Computed values

Co3Al (space group Fm-3m), (110) surface, 7.9 Å film by DFT (r2SCAN) => γ_surf 2.2 J/m^2
Ni2Si (dinickel silicide) (space group Fm-3m, No. 225), (111) face, slab thickness = 15.2 Å by DFT (PBEsol) => γ_surf 1.6 J/m^2
(001)-oriented CuZn2P2O8 surface (space group P-1, No. 2), slab thickness = 6.1 Å by BEEF-vdW (remark: doubtful: it includes the strain energy of another functional's geometry) => γ_surf 0.3 J/m^2
BaYIn2 (space group P4/mmm), (110) surface, 11.0 Å film by hybrid DFT (HSE06) (remark: doubtful: it includes the strain energy of another functional's geometry) => γ_surf 0.6 J/m^2
(100)-oriented TiPt3 surface (space group I4/mmm, No. 139), slab thickness = 5.8 Å by DFT (r2SCAN) => γ_surf 2.5 J/m^2
MnPtCuAl (space group F-43m), (110) surface, 10.6 Å film by vdW-DF-cx (remark: doubtful: it includes the strain energy of another functional's geometry) => γ_surf 1.9 J/m^2
CrNiP (space group Pnma), (001) surface, 6.7 Å film by SevenNet-l3i5 (machine-learned potential) (remark: not the ground state) => γ_surf 1.7 J/m^2
(001)-oriented scheelite-type lutetium orthophosphate surface, slab thickness = 11.0 Å by DFT (PBEsol) => γ_surf 0.8 J/m^2
(11-20)-oriented Rb2NaIrBr6 surface (space group P-3m1, No. 164), slab thickness = 11.0 Å by PET-OMAD-S (machine-learned potential) => γ_surf 0.1 J/m^2
ZrAg5 (space group P4/mmm), (110) surface, 4.1 Å film by DFT (LDA) (remark: doubtful: it includes the strain energy of another functional's geometry) => γ_surf 1.6 J/m^2
(10-10)-oriented Mg2MnPd3 surface (space group P-3m1, No. 164), slab thickness = 11.4 Å by hybrid DFT (HSE06) (remark: not the ground state; doubtful: it includes the strain energy of another functional's geometry) => γ_surf 1.3 J/m^2
ScRu2Bi (space group Fm-3m), (110) surface, 6.8 Å film by hybrid DFT (HSE06) (remark: doubtful: it includes the strain energy of another functional's geometry) => γ_surf 1.8 J/m^2
(110)-oriented ScRhCuAl surface (space group F-43m, No. 216), slab thickness = 8.7 Å by DFT (r2SCAN) => γ_surf 1.5 J/m^2
(101)-oriented Ca5Ag4Zn surface (space group P4/mmm, No. 123), slab thickness = 3.6 Å by hybrid DFT (HSE06) (remark: doubtful: it includes the strain energy of another functional's geometry) => γ_surf 0.7 J/m^2
Zr2Ga (space group P63/mmc), (11-20) surface, 9.6 Å film by GAM (remark: doubtful: it includes the strain energy of another functional's geometry) => γ_surf 2.0 J/m^2
(110)-oriented Ta3Ru2Al surface (space group P4/mmm, No. 123), slab thickness = 6.3 Å by SevenNet-l3i5 (machine-learned potential) => γ_surf 1.8 J/m^2